First-principles data

Q: What does r2SCAN+DMFT at 600 K with a fixed double counting, paramagnetic, from the conductivity under 0.5 eV give for Fe$_3$CoAl$_4$ (space group P4/mmm) (double counting: fixed, kelvin: 600, wavelength: 633)?
A: The plasma energy from the DMFT conductivity integrated up to 0.5 eV is 3.97 eV.

Task: estimate the r2SCAN+DMFT at 600 K with a fixed double counting, paramagnetic, from the conductivity under 0.5 eV result for ZrMn4Al8 (space group I4/mmm) (double counting: fixed, kelvin: 600, wavelength: 633).
Answer: plasma energy from the DMFT conductivity integrated up to 0.5 eV 4.00 eV